{"compound": "In2Te4S", "space_group": "C2/m, no. 12", "method": "r²SCAN+D4", "remark": "doubtful: it includes the strain energy of another functional's geometry", "formation energy [eV per atom]": -0.22}